molybdenum(IV) selenide, nanosheet by DFT-PBE -> lattice constant a 3.287 Å, lattice constant b 5.957 Å, mean distance to the nearest neighbour 2.548 Å, height between the outermost atoms 3.742 Å, shortest distance from Se to its first shell of neighbours 2.514 Å, longest distance from Se to its first shell of neighbours 2.649 Å